First-principles data

crystal & symmetry & theory & result \\
\hline
hexagonal LaNiAs & P6_3/mmc, no. 194 & WC & electronic density of states near the Fermi level (within about 0.2 eV) 0.426 states/eV per atom \\
tetragonal TaAu3 & P4/mmm, no. 123 & HSE06 hybrid DFT & electronic density of states near the Fermi level (within about 0.2 eV) 0.409 states/eV per atom; mean magnitude of the group velocity on the Fermi surface 8.745 10⁵ m/s \\